Computed values

formula; symmetry; system; theory; OH adsorption energy from a machine learning potential (structure relaxed with that potential, not DFT) [eV]
CrTi4TaO12; Cmmm; (100) surface, slab: large; learned potential, on a structure that it relaxed and DFT didn't; 0.82